## RuSc₂Zn₃ (P6₃/mmc)
r²SCAN results
closest Zn–Zn contact distance: 2.52 Å
shortest Ru–Zn bond length: 2.64 Å
shortest Sc–Ru bond length: 2.96 Å

## AuH₃I₃S (Pc)
r2SCAN+rVV10 results
Fermi-level density of states: 0.068 per eV per atom

## SrZn₆ (Pnma)
r²SCAN results
ΔEf: -0.18 eV per atom

## Pd₈TiV₂ (C2/m)
r²SCAN results
ρλ along the worst axis: 28.2 ×10⁻¹⁶ Ω m²

## Co₂SbY₅ (Fmmm)
r²SCAN results
Sb 5p orbital occupancy per atom: 3.9
antimony 5p band centre (filled states only, Fermi level at zero): -3.21 eV

## Fe₂S₄V (Cm)
r²SCAN results
elastic constant C46: 0.6 GPa

## LaHfIr2Zn (I-4m2)
r²SCAN results
mean Bader atomic volume of lanthanum: 21.0 Å³
mean Bader atomic volume of hafnium: 14.5 Å³
mean Bader atomic volume of iridium: 25.8 Å³
mean Bader atomic volume of zinc: 14.6 Å³

## AgNiTe₄ (P2/m)
r2SCAN+rVV10 results
mean atomic volume: 24.6 Å^3/atom